{"formula": "Ti3Sn7O20", "sg": "Cmmm", "xc": "r2SCANh", "formation energy [eV per atom]": -2.29}
{"formula": "antiperovskite La₃SnN", "case": "(100) facet", "xc": "r²SCAN", "surface energy [J m-2]": 0.81}
{"formula": "Sc3SiSe2", "sg": "C2/c", "xc": "r²SCAN", "formation energy [eV per atom]": -1.54}
{"formula": "Sm₃Mg₄Ge₄", "sg": "Immm", "case": "non-spin-polarized", "xc": "r²SCAN", "bulk modulus B [GPa]": 65}
{"formula": "MnAlSiO₅", "sg": "Pnnm", "xc": "HSE06, on the structure from r2SCAN+U", "optical dielectric constant": 3.08}
{"formula": "CdSb₄Te₇", "sg": "P3̄m1", "xc": "r2SCAN+D4 with independent particles and HSE06's gap, where absorption reaches 1 per μm", "photon energy at α = 1 × 10⁴ cm⁻¹ [eV]": 0.73}
{"formula": "Ba₂BiTaO₆", "sg": "C2/m", "xc": "r2SCAN0", "remark": "without LO-TO splitting", "maximum zone-center phonon frequency (no LO-TO splitting) [cm^-1]": 809}
{"formula": "Nb3Ni", "sg": "Pm-3n", "case": "(221) surface, no spin", "xc": "r²SCAN", "surface energy [J m-2]": 2.54}
{"formula": "Ta₃N", "sg": "P6₃22", "case": "(112̄2) facet", "xc": "r²SCAN", "surface energy [J m-2]": 2.73}
{"formula": "ZnIn2SnO6", "sg": "R3", "xc": "an optimally tuned hybrid (PBE-based)", "tuned percentage of short-range HF exchange [%]": 23.2, "⟨r²⟩ − ⟨r⟩² of the Wannier function used for tuning [Å²]": 1.12}
{"formula": "Sc₆Sb₅Te", "sg": "C2/m", "xc": "the bands' velocities (r2SCAN, with PBEsol's spin-orbit correction)", "plasma frequency (r2SCAN, with any SOC correction) [eV]": 3.07}
{"formula": "altaite (PbTe)", "experiment": "PbTe (Fm-3m): superconducting temperature = 1.4 K (Tl-doped, maximum, p-type)", "xc": "r²SCAN", "λ (r2SCAN, 0.1 holes/atom)": 0.65, "logarithmic average phonon frequency ω_log at 0.1 holes per atom in r2SCAN [meV]": 6.6, "superconducting critical temperature Tc at a hole doping of 0.1 per atom (anisotropic theory, r2SCAN) [K]": 2.4, "superconducting Tc at 0.1 holes/atom (r2SCAN) [K]": 2.1}
{"formula": "Ga2TeSe2", "sg": "I41md", "xc": "r2SCANh", "remark": "without LO-TO splitting", "maximum zone-center phonon frequency (no LO-TO splitting) [cm^-1]": 289}
{"formula": "RbAu₃Se₂", "sg": "P3̄m1", "xc": "r2SCAN+rVV10", "formation energy [eV per atom]": -0.44}
{"formula": "HfTaSe₄", "sg": "C2/m", "xc": "r2SCAN+rVV10", "calculated E_gap [eV]": 0.00}
{"formula": "SrCu4Si2", "sg": "Cmmm", "xc": "r²SCAN", "crystallographic density Dx [g/cm³]": 6.02, "energy above the convex hull of competing phases [meV/atom]": 53, "cohesive energy Ec [eV per atom]": 4.05, "electronic density of states at the Fermi level N(EF) [per eV per atom]": 0.35}
{"formula": "SrZnO2", "sg": "Pnma", "xc": "r²SCAN", "maximum directional lattice thermal conductivity at 300 K from the Boltzmann transport equation with r2SCAN [W/mK]": 6.50}
{"formula": "Pb5Ti5O14", "sg": "P1", "xc": "r2SCAN+U", "formation energy [eV per atom]": -2.43}
{"formula": "C-type FeP₃O₉", "xc": "r2SCAN+U", "magnetization M [Bohr magnetons per atom]": 0.00}
{"formula": "BeTe", "sg": "F4̄3m", "case": "temperature: 300", "xc": "Boltzmann equation in PET-MAD, on a structure that the potential relaxed and DFT didn't", "ratio of coherences' conductivity κC to total lattice thermal conductivity at 300 K (Boltzmann equation, machine-learned force field) [%]": 0.49, "MLIP-BTE ratio of four-phonon to total scattering for heat-conducting modes at T = 300 K [%]": 14.3, "mean free path above which phonons carry half of the heat at 300 K (Boltzmann transport, machine-learned potential) [nm]": 166.8, "a-axis lattice thermal conductivity at 300 K (BTE, machine-learned potential) [W/mK]": 74.67, "lattice thermal conductivity κb at 300 K from BTE calculations with an ML potential [W/mK]": 74.67, "c-axis phonon thermal conductivity κph at T = 300 K (Boltzmann transport equation, MLFF) [W/mK]": 74.67}
{"formula": "Ag2Ga2TeS3", "sg": "C2", "xc": "r²SCAN", "a-axis lattice thermal conductivity at 300 K (r2SCAN, phonon BTE) [W/mK]": 0.67, "r2SCAN lattice thermal conductivity κL in the b direction at 300 K from the phonon Boltzmann equation [W/mK]": 0.56, "phonon thermal conductivity along the c axis at 300 K from r2SCAN Boltzmann transport calculations [W/mK]": 0.69, "thermal-conductivity-weighted median phonon mean free path at 300 K from r2SCAN BTE calculations [nm]": 6.3, "κL (avg., isotopically pure, 300 K, r2SCAN-BTE) [W/mK]": 0.64, "four-phonon (4ph) share of scattering among the phonons responsible for heat transport at 300 K from the Peierls–Boltzmann equation in r2SCAN [%]": 23.8}
{"formula": "Ag₂MgGeSe₄", "sg": "I4̄", "case": "temperature: 300", "xc": "Boltzmann equation in PBEsol", "average lattice thermal conductivity at 300 K from the Boltzmann transport equation (PBEsol) [W/mK]": 0.58, "PBEsol Boltzmann-transport lattice thermal conductivity κl along the lowest-κ direction at 300 K [W/mK]": 0.52, "max/min anisotropy ratio of κ_lat at 300 K from Boltzmann transport calculations using the PBEsol functional": 1.18, "mean relative phonon linewidth at 300 K (BTE, PBEsol) [%]": 6.05, "ratio of off-diagonal to total phonon thermal conductivity at 300 K in a PBEsol BTE calculation [%]": 21.16}
{"formula": "Ca₃PbSe₄", "sg": "Pmmm", "xc": "r2SCAN+rVV10", "magnetization M [Bohr magnetons per atom]": 0.00}
{"formula": "MgBeTe₂", "sg": "I4̄2d", "xc": "r²SCAN", "a-axis lattice thermal conductivity at 300 K (r2SCAN, phonon BTE) [W/mK]": 16.74, "r2SCAN lattice thermal conductivity κL in the b direction at 300 K from the phonon Boltzmann equation [W/mK]": 16.74, "phonon thermal conductivity along the c axis at 300 K from r2SCAN Boltzmann transport calculations [W/mK]": 14.62, "thermal-conductivity-weighted median phonon mean free path at 300 K from r2SCAN BTE calculations [nm]": 97.3, "κL (avg., isotopically pure, 300 K, r2SCAN-BTE) [W/mK]": 18.49, "four-phonon (4ph) share of scattering among the phonons responsible for heat transport at 300 K from the Peierls–Boltzmann equation in r2SCAN [%]": 13.5}
{"formula": "ScRuSi", "sg": "P6̄2m", "xc": "r²SCAN", "bulk modulus B [GPa]": 170}
{"formula": "Ca₂InPN₄", "sg": "Pmn2₁", "xc": "HSE", "magnetization M [Bohr magnetons per atom]": 0.00}
{"formula": "Hf₂NbMn₃", "sg": "Amm2", "case": "non-spin-polarized", "xc": "r²SCAN", "crystallographic density Dx [g/cm³]": 11.15, "cohesive energy Ec [eV per atom]": 4.75, "electronic density of states at the Fermi level N(EF) [per eV per atom]": 0.834}
{"formula": "SrMgZnSn2", "sg": "P4/nmm", "case": "(100) surface", "xc": "r²SCAN", "work function Φ [eV]": 3.75}
{"formula": "wurtsalt ZnZrN₂", "case": "temperature: 300, mass of: Zn, mass: 14.0", "xc": "Boltzmann equation in the hybrid HSE06, with Zn's mass set to 14", "proportion of lattice thermal conductivity due to interband phonon tunnelling at 300 K (Boltzmann transport, HSE06, modified mass for one element) [%]": 1.89, "Γ_4ph/Γ_total of heat-carrying modes (300 K, BTE, HSE06, modified mass for one element) [%]": 8.1, "phonon mean free path at 50% cumulative lattice thermal conductivity at 300 K (BTE, HSE06, one element's mass changed) [nm]": 53.7, "a-axis phonon thermal conductivity κph at T = 300 K from HSE06 Boltzmann transport with one element's mass artificially changed [W/mK]": 14.20, "b-axis lattice thermal conductivity κ_lat at 300 K with mass substitution on one element (HSE06, phonon BTE) [W/mK]": 14.20, "lattice thermal conductivity along the c axis at 300 K (BTE, HSE06) with the atomic mass of one element altered [W/mK]": 13.27}
{"formula": "MgGa₂Te₄", "sg": "I4̄", "xc": "HSEsol, of the electrons alone, at long wavelengths", "Δn": 0.064, "real part of the refractive index": 2.739}
{"formula": "Th3P4-type Hf₃N₄", "experiment": "density = 13.06 g/cm³ (cubic (c-Hf3N4))", "xc": "r2SCAN+rVV10", "crystallographic density Dx [g/cm³]": 13.15, "energy above the convex hull of competing phases [meV/atom]": 63, "cohesive energy Ec [eV per atom]": 7.49}
{"formula": "ScGaO₃", "sg": "C2/m", "xc": "r²SCAN", "Debye velocity vD [km s⁻¹]": 4.34, "highest acoustic velocity v_max over all propagation directions [km s⁻¹]": 8.45, "minimum acoustic velocity v_min over all propagation directions [km s⁻¹]": 3.14, "polycrystalline acoustic impedance [MRayl]": 34.2, "Cahill minimum thermal conductivity κ_min at 300 K [W/mK]": 1.29}